First-principles data

With r²SCAN+rVV10, we obtain for NiPdSb2 (P-3m1, no. 164) a heat of formation of -0.34 eV per atom. Calculations on CuAl2VN4 (I-42m, no. 121) with r²SCAN+rVV10 yield a heat of formation of -1.06 eV per atom. With r2SCAN, we obtain for Sc4ZrN5 (P6_3/mmc, no. 194) a heat of formation of -2.13 eV per atom. With r2SCAN, we obtain for LiYGaPN4 (I-4, no. 82) a heat of formation of -1.09 eV per atom. With r2SCAN, we obtain for Na2BiNbO6 (R3) a heat of formation of -1.96 eV per atom. Calculations on MnZn15Ge16As24P8 (P1, no. 1) with HSEsol yield a heat of formation of -0.23 eV per atom. With r2SCAN, we obtain for Pb4PtIr3O14 (Pmna, no. 53) a heat of formation of -1.06 eV per atom. With r2SCAN, we obtain for Co19Ir5 (P-3m1, no. 164) a heat of formation of 0.02 eV per atom. With r²SCAN+rVV10, we obtain for SrBiTaO4F2 (Pc, no. 7) a heat of formation of -3.01 eV per atom. Calculations on SiTe2 (I-42d) with r2SCAN yield a heat of formation of -0.07 eV per atom. Calculations on ZrNbSe (P4/nmm, no. 129) with r²SCAN+rVV10 yield a heat of formation of -0.96 eV per atom. Calculations on Be4Se3S (P63mc) with HSE06 yield a heat of formation of -0.99 eV per atom. With r2SCAN, we obtain for NiTi7O16 (P2/c, no. 13) a heat of formation of -2.97 eV per atom. With r2SCAN, we obtain for FeSi15H14 (P3, no. 143) a heat of formation of 0.06 eV per atom. With r2SCAN, we obtain for Ni12Pd4B (Cmcm, no. 63) a heat of formation of 0.00 eV per atom. With optB86b-vdW, we obtain for LiAlNb2Se4Cl3 (R3, no. 146) a heat of formation of -1.23 eV per atom. Calculations on strontium aluminate (P2_1, no. 4) with r2SCAN yield a heat of formation of -3.32 eV per atom. When it is measured, the formation enthalpy is -554.98 kcal/mol (298 K). With r²SCAN+rVV10, we obtain for RbGaTe2 (C2/c, no. 15) a heat of formation of -0.85 eV per atom. With r2SCAN, we obtain for Hf4InGaN2 (Pmmn, no. 59) a heat of formation of -1.16 eV per atom. Calculations on K4(HNO3)3(NO3)4 (P1, no. 1) with r²SCAN+rVV10 yield a heat of formation of -0.83 eV per atom. With r2SCAN, we obtain for Ni4TlPb4Bi8 (Pm, no. 6) a heat of formation of -0.01 eV per atom. With r2SCAN, we obtain for Ba2Ni9B6 (R-3c, no. 167) a heat of formation of -0.32 eV per atom. Calculations on KHf4Nb2N9 (C2, no. 5) with revTPSS yield a heat of formation of -1.30 eV per atom. With r2SCAN, we obtain for Pt6GeSi (I-42m, no. 121) a heat of formation of -0.40 eV per atom. With r2SCAN, we obtain for TiW7Si13N28 (R3) a heat of formation of -1.08 eV per atom. With r2SCAN, we obtain for CuNiTe2 (P3m1, no. 156) a heat of formation of -0.10 eV per atom. With r2SCAN, we obtain for Mo2Ru5Zn3 (Cmcm, no. 63) a heat of formation of -0.02 eV per atom. Calculations on NaNiBi (Pnma, no. 62) with r2SCAN yield a heat of formation of -0.10 eV per atom. With r²SCAN+rVV10, we obtain for Cs6SnO (C2/m, no. 12) a heat of formation of -0.54 eV per atom. With r2SCAN, we obtain for α-La2W2O9 a heat of formation of -3.03 eV per atom. In the lab, La2W2O9 (P-1) shows a formation enthalpy of -3707 kJ/mol, or -2.955 eV/atom. Calculations on triclinic copper tungstate with r²SCAN+U+rVV10 yield a heat of formation of -1.75 eV per atom. When it is measured, the formation enthalpy is -1105 kJ/mol (298 K). With r2SCAN, we obtain for K2VSeO5F (P21/c) a heat of formation of -2.07 eV per atom.